Simulation summary

HSE06 run on interstitial C near the interface of SiO2 on the polar faces of 4H-SiC (model 3), 0.6 Å into the amorphous SiO2 from interface 2, the C face, (000-1), of 4H-SiC against SiO2, bonded to 1 C + 1 O at charge +2, bonded to 1 C + 1 H + 1 O + 1 Si at charge -2 (remark: one site in one model; a metastable level; includes a wider rearrangement of the stack; this method missed its lab check) finished: Fermi level above the 4H-SiC VBM at which charge states +2 and +1 have equal formation energy = 0.97 eV, depth of the +2/+1 charge transition level below the conduction band edge of 4H-SiC = 2.16 eV, +2/+1 CTL referenced to the VBM of amorphous SiO2 = 3.59 eV, thermodynamic transition level (+2/+1), energy below the conduction band minimum of amorphous SiO2 = 3.88 eV, Fermi level above the 4H-SiC VBM at which charge states +1 and 0 have equal formation energy = 0.32 eV, depth of the +1/0 charge transition level below the conduction band edge of 4H-SiC = 2.82 eV